Simulation summary

Mn4Ge (I4/m)
functional: r2SCAN
maximum local magnetic moment: 3.56 Bohr magnetons
volume magnetization μ$_{0M}$: 0.00 T
absolute DOS spin polarization at E$_F$: 0.00 %
E(lowest non-FM order) − E(FM): -188 meV per magnetic atom

orthorhombic CuPd$_2$F$_6$ (Pbcn, no. 60)
functional: r2SCAN
net spin moment: 0.0 μB per atom

orthorhombic ZnGaN$_2$ (Pna2$_1$, no. 33)
functional: r2SCAN
remark: the magnetic order is undecided
net spin moment: 0.1 μB per atom

Fe2MoO5 (P21/m)
functional: r2SCAN+U
volume: 14 Å3/atom

tetragonal PdAgGa$_2$ (P4/nmm, no. 129)
functional: r2SCAN
volume: 17 Å3/atom

monoclinic Ba$_2$MnF$_7$ (P2$_1$, no. 4)
functional: r2SCAN+U
volume: 16 Å3/atom

tetragonal Sb$_2$SiTe$_5$ (I4/mmm, no. 139)
functional: r2SCAN+rVV10
heat of formation: 0.1 eV atom⁻¹

zinc blende GaAs
functional: DD-RSH-CAM with spin-orbit coupling
calculated excess of the smallest direct bandgap over the fundamental bandgap at the DD-RSH-CAM level: 0.00 eV

monoclinic Cu$_4$O$_3$(O$_2$) (C2/c, no. 15)
functional: r2SCAN+U
incompressibility: 118 GPa

Ba2CaRuSb3 (Cmcm)
functional: r2SCAN
calculated E$_{gap}$: 0.0 eV

tetragonal Co$_3$Ga$_2$ (I4/mmm, no. 139), double counting: fixed, bands: r2scan, kelvin: 600
functional: r2SCAN+DMFT at 600 K with a fixed double counting
smaller of the magnetic-ion shares of the valence and conduction band edge states in DMFT, taken as 0 when no gap exists or a wide band sets it: 0.00 %

trigonal Ti$_3$Nb$_2$Mn$_6$Al (P-3m1, no. 164)
functional: r2SCAN
rigidity modulus: 89 GPa
elastic modulus (E): 206 GPa

Ag2TeS3 (Cc), (11-2) surface
functional: r2SCAN+rVV10
surface energy γ: 0.5 J/m²

Cs2AgBi (Cmcm)
functional: HSE06
calculated E$_{gap}$: 1.3 eV

hexagonal Y$_2$AgIn$_2$ (P6$_3$/mmc, no. 194)
functional: r2SCAN
heat of formation: -0.5 eV atom⁻¹

monoclinic TiVO$_4$(NO$_3$) (P2$_1$/m, no. 11)
functional: r2SCAN+rVV10
mass per unit volume: 2.80 g/cm³
formation energy with respect to competing phases: 51 meV per atom
atomisation energy per atom: 5.39 eV atom⁻¹

trigonal TeS$_2$ (P-3m1, no. 164)
functional: r2SCAN+D4
rigidity modulus: 20 GPa
elastic modulus (E): 48 GPa

CuMg2InSe4 (Cm)
functional: HSE06
calculated E$_{gap}$: 1.0 eV

rhombohedral Mo$_2$CoAs$_3$ (R-3m, no. 166)
functional: r2SCAN+rVV10
remark: the magnetic order is undecided
maximum local magnetic moment: 0.35 Bohr magnetons
volume magnetization μ$_{0M}$: 0.00 T
absolute DOS spin polarization at E$_F$: 0.00 %
E(lowest non-FM order) − E(FM): -2 meV per magnetic atom

Sr3Cu2Tc3O10 (P1)
functional: r2SCAN+U
mass per unit volume: 6.34 g/cm³
formation energy with respect to competing phases: 49 meV per atom

Li2CuFeRh4O9 (R3m)
functional: r2SCAN+U
remark: the magnetic order is undecided
net spin moment: 0.0 μB per atom

AlV3O6 (Ia-3)
functional: r2SCAN+U
incompressibility: 216 GPa

Mn5PtAs2 (Amm2)
functional: r2SCAN+rVV10
remark: the magnetic order is undecided
maximum local magnetic moment: 3.96 Bohr magnetons
volume magnetization μ$_{0M}$: 0.00 T
absolute DOS spin polarization at E$_F$: 0.00 %
E(lowest non-FM order) − E(FM): -146 meV per magnetic atom

cubic Ni$_6$PtO$_8$ (Fm-3m, no. 225)
functional: r2SCAN+U
maximum local magnetic moment: 1.67 Bohr magnetons
volume magnetization μ$_{0M}$: 0.00 T
E(lowest non-FM order) − E(FM): -97.4 meV per magnetic atom

hexagonal LiI (P6$_3$/mmc, no. 194)
functional: diffusion Monte Carlo on cohesion (with LDA's fixed nodes)
DMC cohesive energy: 2.90 eV atom⁻¹
experiment: LiI (Fm-3m): cohesive energy = 529 kJ/mol (heats of formation)

Cu3PSe2S2 (Pmn21)
functional: r2SCAN+rVV10
volume: 18 Å3/atom

triclinic HgWI$_6$ (P-1, no. 2)
functional: HSE06+D3
calculated E$_{gap}$: 0.7 eV

rhombohedral KPF$_6$ (10-10) (R-3, no. 148)
functional: r2SCAN
surface energy γ: 0.1 J/m²

SrCaPd2O5 (P21212)
functional: r2SCAN
calculated E$_{gap}$: 0.6 eV

orthorhombic CrTh$_2$N$_3$ (Immm, no. 71)
functional: PBEsol
incompressibility: 208 GPa

orthorhombic TaBF$_8$ (P2$_1$2$_1$2$_1$, no. 19)
functional: r2SCAN+rVV10
mass per unit volume: 4.47 g/cm³
formation energy with respect to competing phases: -1 meV per atom
atomisation energy per atom: 5.47 eV atom⁻¹

monoclinic VSb$_3$S$_6$ (P2$_1$/m, no. 11)
functional: r2SCAN+rVV10
heat of formation: -0.5 eV atom⁻¹